* MgNiH3 (No. 221): DFT-PBEsol cell volume per atom 7.3 Å³/atom
* Cu3VTe4 (P-43m), temperature: 600, bands: hse06, carriers: holes, doping: 19: strained cells' levels (r2SCAN, without spin-orbit coupling) deformation potential constant for holes 0.9 eV